Calculated properties

Calculations on a free-standing 1.81 nm thick (110) film of MoSi2 [I4/mmm] (8 atomic layers, 300 K, current along [1-10]) with r²SCAN (remark: not checked against measurements) yield a width-normalised Sharvin conductance G_Sh/W of 6.19 G₀/nm, a ballistic conductance per unit area of 0.264 ×10¹⁵ S/m², a ballistic conductance per unit area relative to bulk of 2.35 and an electrical conductivity normalized to the bulk value for the same constant relaxation time of 1.35.